Relaxed structures from a DFT study of the reaction Ge-Se + NH3 → Ge-NH2 + H-Se of one molecule with one Ge-Se bond in amorphous GeSe

They can include metastable forms, forms that only their symmetry keeps from distorting, and reference structures, such as a clean host or a free molecule. Many lattices were held, and may come from another functional. Learned potentials proposed many of the starting structures, and made any amorphous part.

A cell of the film with the gas or its products, at a minimum along the reaction's path (52 Ge, 3 H, 1 N and 52 Se atoms), relaxed in r2SCAN+rVV10:
108
Lattice="14.0916 0.0484 0.2731 0.0524 14.2498 0.4409 0.2779 0.4466 14.1601" pbc="T T T"
Se 13.576 0.596 0.418
Se 2.852 1.548 0.444
Se 6.033 2.168 0.37
Se 10.502 6.411 0.498
Ge 3.256 6.777 0.702
Ge 0.715 6.439 0.811
Ge 0.681 2.498 0.882
Se 8.634 13.616 0.984
Ge 8.038 3.369 1.212
Se 2.084 10.877 1.445
Se 11.392 3.399 1.741
Ge 8.786 1.132 2.059
Ge 3.3 8.906 2.163
Ge 4.512 1.577 2.462
Ge 8.537 11.683 2.51
Ge 5.956 6.312 2.624
Se 5.543 9.709 2.59
Se 3.585 5.18 2.688
Se 4.492 13.337 2.792
Ge 13.14 6.599 2.994
Se 12.665 8.928 3.063
Ge 10.955 1.5 3.152
Se 0.515 2.702 3.248
Se 0.713 13.205 3.187
Se 8.893 7.95 3.346
Se 7.354 4.271 3.437
Ge 11.484 4.865 3.595
Ge 13.254 0.707 3.775
Ge 6.592 12.853 3.786
Se 7.344 0.813 4.016
Se 10.37 12.52 4.039
Ge 9.229 5.739 4.145
Se 2.265 8.47 4.362
Se 0.185 5.966 4.808
Ge 5.777 9.265 4.925
Ge 3.223 6.129 5.078
Se 5.746 6.766 5.079
Se 3.167 0.788 5.276
Ge 8.268 9.248 5.296
Se 10.334 2.084 5.373
Ge 12.119 8.989 5.403
Ge 1.37 13.353 5.461
Ge 12.761 3.941 5.564
Ge 10.287 10.677 5.595
Se 13.439 0.269 6.119
Ge 3.585 9.611 6.077
Se 6.277 12.168 6.101
Se 13.806 10.499 6.213
Ge 9.153 14.073 6.151
Ge 8.985 5.8 6.585
Ge 1.711 2.289 6.859
Ge 2.573 11.791 6.944
Ge 13.023 7.227 7.038
Se 11.317 5.326 7.244
Ge 4.448 13.46 7.163
Se 8.703 8.043 7.313
Se 7.508 0.894 7.845
Se 3.74 3.603 7.785
Se 3.935 7.991 7.785
Se 10.419 11.596 7.784
Ge 7.528 4.145 7.88
Ge 1.782 6.771 8.424
Ge 12.796 11.124 8.356
Se 1.605 0.536 8.672
Se 11.094 0.56 8.794
Ge 5.189 0.372 8.868
Ge 1.38 11.127 9.046
H 3.665 9.88 9.066
Se 13.584 3.738 9.227
Ge 9.511 3.947 9.474
Se 12.459 8.922 9.483
Se 6.522 5.762 9.578
Ge 0.723 8.771 9.599
Ge 8.882 0.542 9.713
N 3.288 10.632 9.674
H 3.968 11.415 9.662
Se 6.003 12.275 9.717
Ge 11.556 2.664 9.821
Ge 2.987 3.805 9.999
Ge 1.019 2.267 10.167
Ge 8.785 9.664 10.452
Se 10.27 5.946 10.556
Se 2.678 6.038 10.644
H 3.363 10.25 10.632
Ge 8.217 7.164 10.757
Se 8.435 2.493 11.228
Ge 0.91 12.03 11.342
Se 4.572 2.691 11.43
Ge 6.578 4.2 11.592
Se 9.052 12.966 11.681
Ge 6.809 12.149 11.911
Ge 1.101 9.57 11.991
Se 12.997 13.225 12.103
Ge 13.659 1.205 12.204
Se 11.639 2.396 12.189
Se 6.968 9.818 12.173
Se 2.734 13.289 12.189
Se 10.503 9.513 12.35
Ge 12.029 7.474 12.543
Se 3.448 9.408 12.681
Se 7.549 6.694 13.119
Ge 9.521 5.06 13.425
Se 0.701 4.829 13.619
Ge 3.637 11.663 13.642
Ge 4.331 4.007 13.712
Se 5.76 12.792 13.962
Se 13.829 8.743 14.068
Ge 8.887 8.716 14.157

A cell of the film with the gas or its products, at a minimum along the reaction's path (52 Ge, 3 H, 1 N and 52 Se atoms), relaxed in r2SCAN+rVV10:
108
Lattice="14.0916 0.0484 0.2731 0.0524 14.2498 0.4409 0.2779 0.4466 14.1601" pbc="T T T"
Se 13.545 0.485 0.315
Se 2.842 1.476 0.277
Se 5.987 2.239 0.334
Ge 0.827 6.245 0.684
Ge 0.67 2.371 0.767
Ge 3.353 6.637 0.801
Se 8.543 13.694 0.876
Ge 8.02 3.444 1.142
Se 2.029 10.757 1.14
Se 11.348 3.32 1.681
Ge 8.716 1.175 1.979
Ge 3.243 8.866 2.111
Ge 4.396 1.562 2.369
Ge 8.43 11.741 2.365
Se 5.432 9.761 2.637
Ge 5.887 6.338 2.739
Ge 13.116 6.513 2.742
Se 12.56 8.846 2.737
Se 4.377 13.323 2.729
Se 3.574 5.102 2.806
Ge 10.895 1.439 3.098
Se 0.489 2.629 3.126
Se 0.784 13.192 3.136
Se 8.732 7.988 3.276
Se 7.367 4.304 3.421
Ge 11.449 4.844 3.486
Ge 13.228 0.639 3.685
Ge 6.482 12.868 3.715
Se 7.198 0.868 3.896
Se 10.243 12.595 3.885
Ge 9.217 5.793 4.075
Se 2.192 8.466 4.357
Se 0.184 5.899 4.556
Ge 5.653 9.315 4.973
Ge 3.109 6.143 5.129
Ge 11.965 8.966 5.063
Se 5.649 6.807 5.194
Ge 8.147 9.307 5.25
Se 10.285 2.066 5.301
Se 3.232 0.753 5.356
Ge 10.177 10.734 5.376
Ge 1.399 13.388 5.428
Ge 12.743 3.946 5.453
Se 13.67 10.547 5.754
Se 13.433 0.27 6.042
Ge 3.455 9.639 6.102
Se 6.202 12.188 6.057
Ge 8.948 14.16 6.061
Ge 9.008 5.92 6.527
Ge 13.006 7.295 6.71
Ge 1.712 2.295 6.822
Ge 2.435 11.744 6.968
Se 11.355 5.409 7.144
Se 8.748 8.17 7.255
Ge 4.353 13.315 7.254
Se 10.437 11.801 7.53
Se 7.155 0.928 7.736
Se 3.717 3.616 7.742
Ge 12.672 10.959 7.86
Ge 7.503 4.431 7.951
Se 3.758 8.277 7.997
Ge 1.73 6.787 8.183
Se 1.529 0.571 8.643
Se 10.874 0.919 8.596
Ge 0.768 11.191 8.745
Se 12.116 8.877 8.934
Se 13.57 3.837 9.216
Ge 0.39 8.724 9.229
Ge 8.652 0.961 9.525
Ge 9.515 4.262 9.481
Ge 5.192 14.169 9.486
Se 6.569 6.133 9.617
Ge 11.494 2.869 9.801
Ge 2.938 3.855 9.935
Se 5.895 11.762 9.855
Ge 0.974 2.306 10.134
Se 2.443 6.07 10.501
Se 10.252 6.27 10.539
Ge 9.31 10.123 10.722
Ge 8.266 7.63 10.843
H 3.129 10.006 10.773
Ge 0.759 11.945 11.148
Se 8.331 2.867 11.171
H 3.027 8.427 11.201
Se 4.647 2.902 11.328
N 2.72 9.367 11.461
Ge 0.857 9.498 11.516
Se 8.927 13.489 11.524
Ge 6.521 4.604 11.614
Ge 6.867 12.342 11.906
Se 2.774 12.971 11.88
Se 12.914 13.254 11.953
Ge 13.582 1.214 12.117
Se 11.556 2.413 12.139
Ge 12.508 7.184 12.22
Se 11.194 9.404 12.249
Se 8.223 10.658 12.864
Se 4.853 9.478 13.126
Ge 9.388 5.162 13.208
Se 7.823 7.162 13.279
Se 0.689 4.681 13.477
Ge 3.835 11.608 13.538
Ge 4.27 4.023 13.65
Se 14.093 8.543 13.834
Se 5.655 13.166 13.805
H 5.976 9.811 14.046
Se 11.235 6.493 14.305
Ge 9.823 8.641 14.28

A cell of the film after the reaction (52 Ge, 3 H, 1 N and 52 Se atoms), relaxed in r2SCAN+rVV10:
108
Lattice="14.0916 0.0484 0.2731 0.0524 14.2498 0.4409 0.2779 0.4466 14.1601" pbc="T T T"
Se 5.998 2.206 0.318
Se 13.55 0.564 0.372
Se 2.827 1.537 0.368
Se 10.68 6.393 0.405
Ge 0.658 6.38 0.732
Ge 0.651 2.467 0.819
Ge 3.192 6.615 0.849
Se 8.594 13.638 0.89
Ge 8.012 3.406 1.158
Se 2 10.808 1.322
Se 11.371 3.377 1.692
Ge 8.745 1.147 1.977
Ge 3.226 8.849 2.187
Ge 4.475 1.554 2.402
Ge 8.483 11.688 2.399
Se 5.454 9.696 2.554
Ge 5.869 6.255 2.668
Se 4.428 13.311 2.738
Se 3.499 5.096 2.807
Ge 13.063 6.592 2.872
Se 12.628 8.933 2.929
Ge 10.917 1.47 3.093
Se 0.485 2.677 3.185
Se 0.711 13.183 3.164
Se 8.789 7.884 3.272
Se 7.309 4.229 3.429
Ge 11.436 4.854 3.541
Ge 13.227 0.682 3.719
Ge 6.545 12.842 3.708
Se 7.275 0.816 3.906
Se 10.3 12.526 3.938
Ge 9.175 5.697 4.114
Se 2.2 8.512 4.431
Se 0.145 5.962 4.678
Ge 5.73 9.242 4.883
Se 5.653 6.76 5.11
Se 3.154 0.801 5.241
Ge 3.092 6.157 5.16
Ge 8.214 9.229 5.204
Se 10.306 2.048 5.315
Ge 12.088 9.024 5.273
Ge 1.353 13.35 5.444
Ge 12.736 3.946 5.5
Ge 10.215 10.667 5.467
Se 6.267 12.193 6.042
Se 13.417 0.282 6.072
Ge 3.594 9.656 6.093
Se 13.697 10.587 6.131
Ge 9.07 14.045 6.063
Ge 8.954 5.817 6.554
Ge 1.685 2.307 6.808
Ge 12.978 7.252 6.897
Ge 2.597 11.813 6.943
Ge 4.443 13.479 7.123
Se 11.294 5.352 7.184
Se 8.675 8.071 7.243
Se 10.24 11.61 7.637
Se 3.716 3.614 7.74
Se 7.4 0.807 7.812
Ge 7.504 4.202 7.897
Se 3.954 8.129 7.873
Ge 1.807 6.808 8.209
Ge 12.634 11.196 8.266
Se 1.565 0.558 8.616
Se 11.034 0.586 8.723
Ge 1.313 11.163 8.962
Se 13.552 3.744 9.181
Ge 0.553 8.785 9.278
Se 12.294 8.907 9.272
Ge 5.157 14.539 9.324
Ge 9.504 3.989 9.453
H 3.324 9.712 9.531
Ge 8.821 0.601 9.645
Se 6.578 5.868 9.588
Ge 11.526 2.669 9.77
Se 5.694 12.12 9.77
Ge 2.932 3.853 9.938
N 2.807 10.451 10.034
Ge 0.985 2.277 10.127
H 3.487 11.164 10.329
Se 2.5 6.086 10.513
Ge 8.952 9.742 10.484
Se 10.336 5.936 10.574
Ge 8.328 7.236 10.762
Se 8.395 2.548 11.19
Ge 0.824 12.081 11.257
Se 4.558 2.812 11.376
Ge 1.415 9.647 11.518
Ge 6.585 4.303 11.59
Se 8.997 13.011 11.572
H 4.58 9.456 11.748
Ge 6.775 12.178 11.838
Se 11.598 2.4 12.139
Se 12.92 13.221 12.124
Se 2.682 13.335 12.097
Ge 13.614 1.206 12.165
Se 7.145 9.891 12.231
Se 10.699 9.589 12.34
Ge 12.233 7.524 12.463
Se 3.613 9.465 12.876
Se 7.667 6.774 13.129
Ge 9.592 5.081 13.369
Se 0.652 4.773 13.533
Ge 4.277 4.033 13.686
Ge 3.657 11.862 13.66
Se 14.088 8.693 13.861
Se 5.791 12.919 13.916
Ge 9.153 8.73 14.176
